| Compound | Case | Method | Remark | Nuclear quadrupole coupling constant C_Q of ¹⁷O [MHz] | EFG asymmetry parameter η |
|---|---|---|---|---|---|
| a-InGaZnO4 at a low density of 4.75 g/cm³ | O atom (of a hydroxyl; neighbours Ga at 1.93 Å (which has 4 O), In at 2.13 Å (5 O); H at 1.000 Å; 1.0 Å from the defect) at interstitial H (charge -1; as a hydroxyl; nearest metals Ga at 2.4 Å, In at 2.5 Å, Zn at 2.7 Å, In at 2.9 Å and In at 3.0 Å) | LAK on r2SCAN geometries | such values missed their lab check; a learned potential made the glass; metals trap two of the electrons, and in HSE06 such forms are almost never as stable as charge +1 | -4.38 | 0.54 |